Task: estimate the PET-MAD, in a cluster expansion on structures that the potential relaxed and DFT didn't result for CaBe<sub>2</sub>As<sub>2</sub> (space group P-3m1, No. 164) (pair: As Be).
Answer: share of antisites at 1000 K by a learned potential's cluster expansion 0.0 %